Computed values

PET-OMat-S (machine-learned potential) run on MnPd5 (P-62m, No. 189), applied [1-100]–[11-20] shear of +4.5% (remark: not the ground state) finished: lowest zone-center optical phonon frequency (negative if imaginary) = 86.44 1/cm
MACE-MPA-0 (machine-learned potential) run on B2O6SiSr (R-3, No. 148), with the lattice vectors of CaB2SiO6 finished: lowest zone-center optical phonon frequency (negative if imaginary) = 159.2 1/cm
PBEsol run on BGaNSb (Pmc21, No. 26) finished: lowest zone-center optical phonon frequency (negative if imaginary) = -103.4 1/cm
HSE06 run on NbO (Pm-3m, No. 221) finished: lowest zone-center optical phonon frequency (negative if imaginary) = 141.0 1/cm
GFN1-xTB (tight binding) run on α-Bi2Te3 finished: lowest zone-center optical phonon frequency (negative if imaginary) = 46.10 1/cm
PBEsol run on MgPbS4SnZn (P2/m, No. 10), +1.2% [010] uniaxial strain finished: lowest zone-center optical phonon frequency (negative if imaginary) = 40.70 1/cm
PET-OMat-S (machine-learned potential) run on Br3FK2V (Immm, No. 71), with the lattice vectors of K2VCl3F finished: lowest zone-center optical phonon frequency (negative if imaginary) = 42.53 1/cm
LDA run on L10 FeNi, applied [001]–[100] shear of +2.4% finished: lowest zone-center optical phonon frequency (negative if imaginary) = 212.0 1/cm
EAM (force field) run on L12 Ag3Au finished: lowest zone-center optical phonon frequency (negative if imaginary) = 98.61 1/cm
HSE06 run on ordered CdS0.8Se0.2 (R3m, No. 160), 8 GPa finished: lowest zone-center optical phonon frequency (negative if imaginary) = 17.26 1/cm
r²SCAN+rVV10 run on Ga2GeTe4 (R-3m, No. 166) finished: lowest zone-center optical phonon frequency (negative if imaginary) = -53.96 1/cm
rVV10 run on P2S3 (Pnma, No. 62) finished: lowest zone-center optical phonon frequency (negative if imaginary) = -109.4 1/cm
PBEsol run on ordered Mg0.5Hg0.5S (P-4m2, No. 115), 2 GPa finished: lowest zone-center optical phonon frequency (negative if imaginary) = 46.68 1/cm, average κ_L at 300 K = 2.236 W/mK, phonon thermal conductivity perpendicular to the c-axis at 300 K = 2.722 W/mK, c-axis phonon thermal conductivity κ_ph at T = 300 K = 1.263 W/mK, direction-averaged lattice contribution to the thermal conductivity at 300 K with every element isotopically pure = 2.255 W/mK
PET-OMat-S (machine-learned potential) run on AlN6Y5 (Cmmm, No. 65), with the lattice vectors of Sc5AlN6 finished: lowest zone-center optical phonon frequency (negative if imaginary) = -249.1 1/cm
LDA run on Ag2PbTe3 (Imm2, No. 44) finished: lowest zone-center optical phonon frequency (negative if imaginary) = 25.75 1/cm
r2SCAN run on Y2Ga3N5 (Imm2) finished: lowest zone-center optical phonon frequency (negative if imaginary) = 116.2 1/cm
HSE06 run on ordered ZnSe0.8Te0.2 (R3m, No. 160) finished: lowest zone-center optical phonon frequency (negative if imaginary) = 34.94 1/cm
r2SCAN run on Ca4IrLa4Ru (I4/mmm, No. 139), +1% (001) biaxial strain, out-of-plane dimension fixed finished: lowest zone-center optical phonon frequency (negative if imaginary) = -48.58 1/cm
HSE06 run on ordered Cs0.5Rb0.5AgS (P4mm, No. 99) finished: lowest zone-center optical phonon frequency (negative if imaginary) = 50.48 1/cm
PBEsol run on BiO5V (C2/c, No. 15), under biaxial strain of -0.75% in the (001) plane finished: lowest zone-center optical phonon frequency (negative if imaginary) = 29.03 1/cm
r2SCAN run on Mg2RaS2Se (Immm, No. 71) finished: lowest zone-center optical phonon frequency (negative if imaginary) = 58.45 1/cm, average electronic part of the relative permittivity = 4.772, long-wavelength refractive index n_∞ averaged over polarisation directions = 2.184
PET-OMat-S (machine-learned potential) run on Sr4Zn (Pm-3m) finished: lowest zone-center optical phonon frequency (negative if imaginary) = 32.09 1/cm
r2SCAN run on AlPtTi (P63/mmc, No. 194), uniaxially strained by +2.4% along [11-20], zero transverse strain finished: lowest zone-center optical phonon frequency (negative if imaginary) = 84.30 1/cm
PBEsol run on InLiNbRh (F-43m, No. 216) finished: lowest zone-center optical phonon frequency (negative if imaginary) = 181.3 1/cm, average κ_L at 300 K = 12.68 W/mK, direction-averaged lattice contribution to the thermal conductivity at 300 K with every element isotopically pure = 12.70 W/mK
HSE06 run on Au2Cd3 (P-3m1, No. 164) finished: lowest zone-center optical phonon frequency (negative if imaginary) = 58.52 1/cm
PBEsol run on AuBa2 (Fm-3m, No. 225) finished: lowest zone-center optical phonon frequency (negative if imaginary) = 74.70 1/cm
r2SCAN run on FH2RbSr (P4/mmm, No. 123) finished: lowest zone-center optical phonon frequency (negative if imaginary) = -37.86 1/cm
r2SCAN run on O3Sr2Zn (Pnma, No. 62), under biaxial strain of +1% in the (100) plane finished: lowest zone-center optical phonon frequency (negative if imaginary) = 59.00 1/cm, average electronic part of the relative permittivity = 3.771, long-wavelength refractive index n_∞ averaged over polarisation directions = 1.942
rVV10 run on PbS2 (R-3m, No. 166) finished: lowest zone-center optical phonon frequency (negative if imaginary) = -40.56 1/cm
PET-OMAD-S (machine-learned potential) run on ordered Sc0.5Al0.5N (R3m, No. 160), under biaxial strain of +1% in the (0001) plane finished: lowest zone-center optical phonon frequency (negative if imaginary) = 169.3 1/cm, average κ_L at 300 K = 73.81 W/mK, phonon thermal conductivity perpendicular to the c-axis at 300 K = 85.11 W/mK, c-axis phonon thermal conductivity κ_ph at T = 300 K = 51.19 W/mK, direction-averaged lattice contribution to the thermal conductivity at 300 K with every element isotopically pure = 73.87 W/mK
PBEsol run on NaLiTeO4 (I-4), +1.6% uniaxial strain along [110] finished: lowest zone-center optical phonon frequency (negative if imaginary) = 135.4 1/cm
PET-OMat-S (machine-learned potential) run on ordered AlAs0.25Sb0.75 (P3m1, No. 156) finished: lowest zone-center optical phonon frequency (negative if imaginary) = 42.18 1/cm